Computed values

With r2SCAN, we obtain for Os in Mo at 400 K a free energy of segregation to grain boundaries of -0.924 eV, a segregation energy at the deepest site of -1.270 eV and a volume added per dissolved atom of -1.562 Å³.